Simulation summary

Calculations on Hf2PtGa2 [P4/mbm] with DFT-r2SCAN yield a field gradient Vzz (Pt) of -8.32 ×10²¹ V/m² and a field gradient's asymmetry (Pt) of 0.00.

Calculations on LaNb2Os2 [I4/mmm] with DFT-r2SCAN yield a field gradient Vzz (Os) of -24.4 ×10²¹ V/m², a field gradient's asymmetry (Os) of 0.00, a quadrupole coupling size (Os) of 508 MHz and a highest NQR line (Os) of 254 MHz.

With DFT-r2SCAN, we obtain for CaPt2Zn3 [P6/mmm] a field gradient Vzz (Pt) of 2.59 ×10²¹ V/m² and a field gradient's asymmetry (Pt) of 0.00.

With r²SCAN+rVV10, we obtain for RbAg2IrCl8 [P-1] a field gradient Vzz (Ir) of -12.5 ×10²¹ V/m², a field gradient's asymmetry (Ir) of 0.55, a quadrupole coupling size (Ir) of 248 MHz and a highest NQR line (Ir) of 130 MHz.